- a-InGaZnO4 (low density, 5.53 g/cc), In atom (neighbours O at 2.08, 2.12, 2.16, 2.17, 2.27 and 2.58 Å; nearest metal Ga at 2.99 Å; 4.58 Å from the defect) at an O vacancy holding one H (charge 0; as H on metal; the missing O was bonded to 1 In, 1 Ga and 1 Zn; nearest metals Zn at 1.8 Å, In at 2.4 Å, Ga at 2.8 Å, In at 3.2 Å and Zn at 3.4 Å): HSE06 on r2SCAN geometries (remark: not checked against measurements; a learned potential made the glass; it may ionize in a larger cell; this method's Ga and In couplings were 30 to 70% too small in two measured radicals; the isotropic part lacks core polarization; this form is never the stable one in HSE06) isotropic ¹¹⁵In hyperfine coupling 68.7 MHz, principal ¹¹⁵In hyperfine value (smallest in size) 67.4 MHz, principal ¹¹⁵In hyperfine value (middle in size) 67.8 MHz, principal ¹¹⁵In hyperfine value (largest in size) 70.9 MHz